{"compound": "beta-Ga2O3", "system": "sulfur on the oxygen site (S_O), 3-fold Ga-coordinated O site, mean distance 1.91 Å, total magnetic moment 1 μB for q = +3 and 0 μB for q = +2", "method": "HISS", "remark": "one charge is never the lowest (negative U); this method missed its lab check", "(3+/2+) CTL above the VBM [eV]": 1.09, "(3+/2+) CTL below the CBM [eV]": 4.30}
{"compound": "SiGe (space group F-43m) doped with Be to 1.5×10²¹ cm⁻³ (6.25% substitution of Si)", "system": "ordered alloy supercell, periodic charge-neutral doping, pristine r2SCAN lattice constants, SOC not included", "method": "TASK on r2SCAN geometries", "remark": "not checked against measurements", "free-hole density normalized to the dopant density (p/N_dop)": 2}
{"compound": "Ir(EtCp)(chd) adsorbed on Ir(211) precovered with 7.7 CO per nm²", "system": "1.82 nm² cell, chd: 1,3-cyclohexadiene", "method": "rev-vdW-DF2", "remark": "an adsorbate's ring lies on the surface, and has nearly left its metal", "minimum Ir(ads)-Ir(surf) bond distance [Å]": 2.64, "d_min(C–Ir), adsorbate C to surface Ir [Å]": 2.12, "r_max(C–C), adsorbate-internal bonds [Å]": 1.53, "longest iridium-carbon bond length in the adsorbate [Å]": 2.49}
{"compound": "gaseous ZrCl3(dmae)⁺", "system": "doublet, rearranged, cation of: trichloro(2-dimethylaminoethoxo)zirconium", "method": "ωB97X-D3(BJ)", "stockholder (Hirshfeld) charge on Zr [e]": 0.71, "minimum Hirshfeld charge on a single Cl atom [e]": -0.17, "most positive Hirshfeld charge on a single Cl atom [e]": -0.14, "Hirshfeld spin density on Zr": 0.00, "integrated spin density on each Cl atom (Hirshfeld partitioning)": 0.00}